Computed values

Calculations on Sr3Ba3KRb in Pm with r2SCAN+D4 (remark: doubtful: it includes the strain energy of another functional's geometry) yield a mixing enthalpy with respect to P-6m2 RbKBa6 and P-6m2 RbKSr6 of -0.998 meV per atom.